First-principles data

| crystal | space group | system | method | result |
|---|---|---|---|---|
| 4H-SiC | P63mc | Ag on Si's site, 4H polytype, charge -2, spin 1/2, on the hexagonal site of Si, about C1 symmetry, nucleus: C with 4 Si at 1.87 to 1.90 Å, 6.35 Å from the atom with the most spin | DFT-HSE06 | isotropic ¹³C hyperfine coupling a 11.7 MHz; axial ¹³C hyperfine coupling b (A∥ = a + 2b) 5.34 MHz; net spin on the atom (in its Voronoi cell) 0.045 electrons; net s spin on the atom (in its PAW sphere) 0.003 electrons; net p spin on the atom (in its PAW sphere) 0.028 electrons |
| C | Fd-3m | Be on C's site, charge 0, spin 1, about Cs symmetry, nucleus: C with 4 C at 1.50 to 1.55 Å, 1.5 Å from the atom with the most spin, mean of 2 alike, the higher in isotropic coupling's size of 2 such | DD-PBE0 on HSE06 geometries | isotropic ¹³C hyperfine coupling a -4.63 MHz; axial ¹³C hyperfine coupling b (A∥ = a + 2b) 1.40 MHz; net spin on the atom (in its Voronoi cell) 0.011 electrons |